r²SCAN+rVV10 gives CuC2O2N2H10Cl2 in P-1 (remark: without LO-TO splitting) a highest Γ-point phonon frequency of 3382 cm-1.
r2SCAN predicts that RbAuF6 in R-3 (remark: without LO-TO splitting) has a highest Γ-point phonon frequency of 623 cm-1.